rVV10 gives CoGeH3 in Cmcm (at 4 GPa) a volume of 8.7 Å³ per atom.
DFT (PBE) gives Sc2In2AlN5 in R3m ((0001) biaxial strain, ε = +2.4%) a volume of 12.0 Å³ per atom.
DFT (PBE) predicts that DyMn12B6 in R-3m has a volume of 10.3 Å³ per atom.
SevenNet-l3i5 (machine-learned potential) predicts that W3MoO12 in I4mm ((001) biaxial strain, ε = -2.4%) has a volume of 14.2 Å³ per atom.